Simulation summary

Cu2SiS3 (Fdd2) by GGA-PBEsol => ΔHf -0.5 eV atom⁻¹
lanthanum tantalate (Cmc2₁) by MACE-MPA-0+D3(BJ) (machine-learned potential) => ΔHf -3.5 eV atom⁻¹
TaNiSi (P6̄2m) by SevenNet-l3i5 (machine-learned potential) => ΔHf -0.6 eV atom⁻¹
Ta₃Nb₂VAs₃P₃ (C2) by GGA-PBEsol => ΔHf -0.8 eV atom⁻¹
La₄GaSb (C2/c) by MACE-MPA-0 (machine-learned potential) => ΔHf -0.6 eV atom⁻¹
Zr₂Pd₂InBi (I4̄2d) by HSE06 hybrid DFT => ΔHf -0.8 eV atom⁻¹
ordered Cs₁.₅Rb₀.₅Li₂SiO₄ (P1) by r2SCAN meta-GGA => ΔHf -2.4 eV atom⁻¹
Ca₃SbBr₃ (Pm3̄m) by SCAN => ΔHf -2.0 eV atom⁻¹
AgBGeO₄ (I4̄) by OFR2 (remark: doubtful: it includes the strain energy of another functional's geometry) => ΔHf -1.6 eV atom⁻¹
Ta₄Co₃Ir₃Al₆ (Fmm2) by SOGGA (remark: doubtful: it includes the strain energy of another functional's geometry) => ΔHf -0.3 eV atom⁻¹
HfMoAs (P6̄2m) by HSE06 hybrid DFT (remark: doubtful: it includes the strain energy of another functional's geometry) => ΔHf -0.8 eV atom⁻¹
KZrF₅ (Immm) by GGA-PBEsol => ΔHf -3.5 eV atom⁻¹
NiTeS (P3m1) by r2SCAN+D3(BJ) => ΔHf -0.3 eV atom⁻¹
ordered Ge₁.₅Si₁.₅C (Pm) by HSE06 hybrid DFT (remark: doubtful: it includes the strain energy of another functional's geometry) => ΔHf 0.5 eV atom⁻¹
Ag3Te (P63/mmc) by mBEEF (remark: doubtful: it includes the strain energy of another functional's geometry) => ΔHf 0.0 eV atom⁻¹
HfGeSi2O8 (Cmm2) by r2SCAN meta-GGA => ΔHf -2.7 eV atom⁻¹
In₂Ga₄PAs₅ (P3m1) by r2SCAN meta-GGA => ΔHf -0.4 eV atom⁻¹
V4MnMo3 (Im-3m) by PET-OMat-S (machine-learned potential) => ΔHf -0.1 eV atom⁻¹
Ge₉C (Imm2) by GGA-PBEsol => ΔHf 0.2 eV atom⁻¹
PdAuAgIn (I4̄m2) by WC (remark: doubtful: it includes the strain energy of another functional's geometry) => ΔHf -0.3 eV atom⁻¹
ordered Si₀.₂₅Ge₀.₇₅C (Cm) by SCAN (remark: doubtful: it includes the strain energy of another functional's geometry) => ΔHf 0.2 eV atom⁻¹
BaCu₂InSe₄ (I4̄2m) by r2SCAN meta-GGA => ΔHf -0.9 eV atom⁻¹
ordered Mo₀.₅W₀.₅GeSi (Amm2) by N12 (remark: doubtful: it includes the strain energy of another functional's geometry) => ΔHf -0.5 eV atom⁻¹
K₂Sn₃Te₅ (C2/m) by BEEF-vdW (remark: doubtful: it includes the strain energy of another functional's geometry) => ΔHf -0.5 eV atom⁻¹
CoPt3Se8 (R-3m) by GGA-PBEsol (remark: doubtful: it includes the strain energy of another functional's geometry) => ΔHf -0.3 eV atom⁻¹
RuRhAlSi (F4̄3m) by r2SCAN+D3(BJ) => ΔHf -0.9 eV atom⁻¹
MgZnGeSiO6 (Cc) by revTPSS (remark: doubtful: it includes the strain energy of another functional's geometry) => ΔHf -2.2 eV atom⁻¹
Sc4CuAuAg6 (I4mm) by SevenNet-0 (machine-learned potential) => ΔHf -0.4 eV atom⁻¹
LaY3Zr4O14 (R-3m) by r2SCAN meta-GGA => ΔHf -3.8 eV atom⁻¹
Nb2VS6 (P-31m) by MACE-MPA-0 (machine-learned potential) (remark: doubtful: it includes the strain energy of another functional's geometry) => ΔHf -0.9 eV atom⁻¹
ordered ScSe₀.₈S₀.₂ (I4/m) by r2SCAN meta-GGA => ΔHf -1.9 eV atom⁻¹
Na₃AuO₂ (P4₂/mnm) by MACE-MPA-0 (machine-learned potential) => ΔHf -1.2 eV atom⁻¹